DFT results

Within PET-MAD-S 1.6 (machine-learned potential), ZnIn3PTeSe3 (No. 1) is found to have a S-wave velocity of the polycrystalline material of 1.982 km/s and a Debye temperature ΘD from the average sound velocity of 214.7 K.
Within rev-vdW-DF2, TaGeAs (No. 153) is found to have a S-wave velocity of the polycrystalline material of 2.559 km/s and a Debye temperature ΘD from the average sound velocity of 331.1 K.